{"compound": "rhombohedral Pb2SSe", "space_group": "R-3m", "system": "(11-20)-oriented surface, 8.5-Å-thick slab", "method": "PBEsol", "electron affinity [eV]": 3.54}
{"compound": "GeTe (germanium(II) telluride)", "system": "film with its surfaces parallel to the (11-20) planes, ca. 8 Å thick", "method": "r2SCAN+rVV10", "electron affinity [eV]": 4.12}
{"compound": "rhombohedral Cd4HgSSe4", "space_group": "R3m", "system": "(11-20)-oriented surface, 8.6-Å-thick slab", "method": "PBEsol", "electron affinity [eV]": 4.47}
{"compound": "ZrNCl (zirconium chloronitride)", "system": "two-dimensional crystal", "method": "PBEsol", "electron affinity [eV]": 4.69}
{"compound": "orthorhombic SnGeO4", "space_group": "Cmmm", "system": "(010)-oriented surface, 9.8-Å-thick slab", "method": "PBEsol", "electron affinity [eV]": 6.25}
{"compound": "monoclinic WMoO6", "space_group": "Pm", "system": "two-dimensional crystal, thickness of 2 layers", "method": "vdW-DF", "remark": "doubtful", "electron affinity [eV]": 6.94}
{"compound": "PbSnO2", "system": "two-dimensional crystal", "method": "PBEsol", "electron affinity [eV]": 2.24}
{"compound": "monoclinic GaAlAs2", "space_group": "Cm", "system": "(010)-oriented surface, 6.0-Å-thick slab", "method": "HSE06@PBE", "electron affinity [eV]": 4.25}
{"compound": "rhombohedral CuInSe2 (copper indium selenide)", "space_group": "R3m", "system": "(11-20)-oriented surface, 6.1-Å-thick slab", "experimental value": "CuInSe2 (chalcopyrite, I-42d): electron affinity 4.58 eV (300 K)", "method": "PBEsol", "electron affinity [eV]": 4.62}
{"compound": "zinc-blende gallium monoarsenide", "space_group": "F-43m", "system": "(110)-oriented surface, 6.0-Å-thick slab", "experimental value": "electron affinity 4.07 eV (single crystal, (110) face, photoelectric threshold minus gap)", "method": "PBEsol", "electron affinity [eV]": 4.86}
{"compound": "GaS (gallium monosulfide)", "system": "two-dimensional crystal", "method": "SCAN", "electron affinity [eV]": 3.78}
{"compound": "InTe (indium(II) telluride)", "system": "two-dimensional crystal", "method": "r2SCAN", "electron affinity [eV]": 3.78}